First-principles data

Q: What does r²SCAN give for a Nb2B(001) slab (space group No. 140)?
A: The surface energy is 2.7 J/m².

Q: What does r²SCAN give for an Y3Sb(100) slab (space group No. 86)?
A: The surface energy is 1.0 J/m².

Q: What does r2SCAN+rVV10 give for a PdAu2Te6(0001) slab (space group No. 162)?
A: The surface energy is 0.4 J/m².

Task: estimate the r²SCAN result for a RbAu3Se2(21-30) slab (space group No. 164).
Answer: surface energy 0.2 J/m²

Q: What does r²SCAN give for a Rh3Pb7(211) slab (space group No. 229)?
A: The surface energy is 0.5 J/m².

Q: What does r²SCAN give for a Mo2NiP(110) slab (space group No. 121) (spin polarization neglected)?
A: The surface energy is 1.3 J/m².

Task: estimate the r2SCAN+rVV10 result for a BeZnSi2As4(110) slab (space group No. 82).
Answer: surface energy 1.0 J/m²

Task: estimate the r²SCAN result for an Ag16BiIn15Se16S16(021) slab (space group No. 5).
Answer: surface energy 0.4 J/m²

Task: estimate the r²SCAN result for a Ca2Nb3O8(31-1) slab (space group No. 12).
Answer: surface energy 0.8 J/m²

Task: estimate the r²SCAN result for the (001) surface of CaSc2Rh4Ge3 (space group P-4m2) (remark: perhaps lowered by a distortion).
Answer: surface energy 0.6 J/m²

Task: estimate the r²SCAN result for a ZnBeO2(110) slab (space group No. 33).
Answer: surface energy 1.3 J/m²

Task: estimate the DFT-LDA result for a CaB4(101) slab (space group No. 127).
Answer: surface energy 2.4 J/m²